Simulation summary

## MnS (Cmc21), V_S^{0} center, 32-atom supercell
DFT (PBE) results
total magnetic moment per cell: 0.000 Bohr magnetons
maximum local spin moment: 3.997 Bohr magnetons

## Al4GaP5 (Cm), V_Al^{0} center (site 3 of 4), 30-atom supercell
r2SCAN+D3(BJ) results
remark: doubtful
total magnetic moment per cell: 2.992 Bohr magnetons

## FeOCl (P2/c), S_Cl center, site fraction 1/12
LDA+U results
total magnetic moment per cell: 1 Bohr magnetons
maximum local spin moment: 4.010 Bohr magnetons

## H2CdGeO4 (Pm), V_H^{0} center (site 2 of 2), 32-atom supercell
vdW-DF-cx results
total magnetic moment per cell: 0.972 Bohr magnetons
maximum local spin moment: 0.279 Bohr magnetons

## KNa2AsO4 (I-42m), Si substituting for As, 1 in 4
PBE+D3(BJ) results
total magnetic moment per cell: 1 Bohr magnetons
maximum local spin moment: 0.265 Bohr magnetons

## ScAlO3 (R3c), Pb substituting for Al, 25% Pb
DFT (PBE) results
total magnetic moment per cell: 0.998 Bohr magnetons
maximum local spin moment: 0.232 Bohr magnetons

## CdMgSe2 (P3m1), P_Se center (next to 1 Cd and 3 Mg), with 25% phosphorus
PBE+D3(BJ) results
remark: doubtful
total magnetic moment per cell: 0.255 Bohr magnetons
maximum local spin moment: 0.124 Bohr magnetons

## TiZrS4 (P21/m), V_S^{0} center (next to 1 Ti and 2 Zr), 24-atom supercell
SCAN results
remark: doubtful: the moment doesn't fit the electron count, so bands are partly filled on this k-mesh
total magnetic moment per cell: 0.963 Bohr magnetons
maximum local spin moment: 0.419 Bohr magnetons

## Mn2TeSe (R-3m), neutral Se vacancy, 28-atom cell
DFT (PBE) results
total magnetic moment per cell: 0.023 Bohr magnetons
maximum local spin moment: 4.138 Bohr magnetons

## In4Se3S (P3m1), V_In^{0} center (site 2 of 4), 32-atom supercell
PBE+D3(BJ) results
remark: doubtful: the moment doesn't fit the electron count, so bands are partly filled on this k-mesh
total magnetic moment per cell: 0.555 Bohr magnetons
maximum local spin moment: 0.039 Bohr magnetons

## VTi2HfO8 (P2/m), O_i^{0} center, 24-atom supercell
r2SCAN meta-GGA results
total magnetic moment per cell: 2 Bohr magnetons
maximum local spin moment: 0.998 Bohr magnetons

## Mg2GeSiN4 (P21), neutral Mg vacancy (site 1 of 2), 32-atom cell
DFT (PBEsol) results
total magnetic moment per cell: 2 Bohr magnetons
maximum local spin moment: 0.296 Bohr magnetons

## AlGa2In3N6 (Cm), Cd_In center (site 1 of 3), site fraction 1/9
DFT (PBEsol) results
remark: doubtful: the moment doesn't fit the electron count, so bands are partly filled on this k-mesh
total magnetic moment per cell: 0.719 Bohr magnetons
maximum local spin moment: 0.109 Bohr magnetons

## GeSi2O6 (C2), V_Ge^{0} center, 36-atom supercell
r2SCAN+rVV10 results
total magnetic moment per cell: 4 Bohr magnetons
maximum local spin moment: 0.689 Bohr magnetons

## spinel Cr2CdS4, Co_Cr center, with 12.5% cobalt
PBE+U results
total magnetic moment per cell: 23 Bohr magnetons
maximum local spin moment: 3.165 Bohr magnetons

## Ti2SrBaO6 (Cm), V_Ti^{0} center (site 1 of 2), 30-atom supercell
DFT (PBEsol) results
total magnetic moment per cell: 4 Bohr magnetons
maximum local spin moment: 0.582 Bohr magnetons